DFT results

- zinc-blende CdTe in F-43m, Ga on Cd's site next to interstitial H: HSE M<sub>tot</sub> (q = +2) 0 μB, M<sub>tot</sub> (q = 0) 0 μB
- monoclinic ZrO<sub>2</sub> in #14, Sr<sub>Zr</sub>-Al<sub>Zr</sub> complex: HSE binding energy (positive means attraction) for Al<sub>Zr</sub><sup>-</sup> + Sr<sub>Zr</sub><sup>2-</sup> → (Al<sub>Zr</sub>–Sr<sub>Zr</sub>)<sup>3-</sup> 0.24 eV
- IrO2 in P42/mnm, dilute Sc solute on Ir's site: r²SCAN solution energy E<sub>sol</sub> at solute saturation 0.65 eV, solute relaxation volume 3.5 Å³ per solute atom
- CaZn(CO3)2 in R-3, Nd on Ca's site: HSE (remark: 4f levels left out) charge-state transition level (+/-) referenced to the VBM 5.24 eV, charge-state transition level (+/-) under the CBM 0.94 eV
- hexagonal Hf<sub>2</sub>N<sub>2</sub>Se in #194, V<sub>Se</sub> defect: r2SCAN with HSE06 band edges (remark: further charges may be stable) unpaired electron number in the q = +2 state 0.00, unpaired electron number in the q = +1 state 1, unpaired electron number in the q = 0 state 0.00
- orthorhombic VAu<sub>2</sub> (011) surface in #71, terminated by Au over Au: r²SCAN work function Φ 4.4 eV
- HgZnTe2 in I-42d, (102) surface, ending in Te over Hg2Zn2Te2, from the bulk band edges: r2SCAN+rVV10 conduction band minimum below the vacuum level 4.6 eV
- Ag3PS4 in Pmn21, Br on S's site, site 4b at 0.22 0.66 0.57: HSE charge-state transition level (+/-) referenced to the VBM 1.17 eV, charge-state transition level (+/-) under the CBM 1.07 eV
- post-titanite CaGe<sub>2</sub>O<sub>5</sub>, V<sub>Ca</sub> defect: r2SCAN with HSE06 band edges (remark: further charges may be stable) E<sub>ZPL</sub> (electron capture, initial charge -1) 2.80 eV, relaxation energy for electron capture in charge state -1 1.25 eV, mean phonon energy ħω for electron capture at q = -1 60 meV, lower bound on the Huang–Rhys factor S for electron capture in charge state -1 20.7, classical NMP barrier (e⁻ capture, initial charge state -1) 0.48 eV, E<sub>em</sub> (radiative e⁻ capture, initial charge -1) 1.55 eV
- orthorhombic Li<sub>2</sub>O in #62: r²SCAN NN Li–O separation 1.94 angstrom
- orthorhombic CaPdSn<sub>2</sub> (100) surface in #63, terminated by CaPdSn<sub>2</sub> over CaPdSn<sub>2</sub>: r²SCAN direction-averaged surface stress (tensile positive) 1.7 N/m
- BaYCuS3 in Cmcm, (011) surface, ending in Cu over S: r²SCAN outward shift δz of outer Cu atoms with respect to mid-slab -0.37 angstrom